Calculated properties

sapphire (aluminum(III) oxide), complex of substitutional F on the O site and a missing O atom, total magnetic moment 0 μB for q = +3 and 1 μB for q = +2, metastable configuration at q = +2 by HISS (remark: the pair isn't bound at some charges) => generalized coordinate change ΔQ, charge states +3/+2 2.12 amu^½ Å, largest atom displacement on changing charge state, +3/+2 0.23 Å
zinc blende gallium monoarsenide [F-43m, cubic], complex of substitutional Si on the As site and a missing As atom, net magnetization 0 μB (q = +2), 1 μB (q = +1) by DD-r²SCAN (remark: one charge is never the lowest (negative U)) => generalized coordinate change ΔQ, charge states +2/+1 5.43 amu^½ Å, largest atom displacement on changing charge state, +2/+1 0.57 Å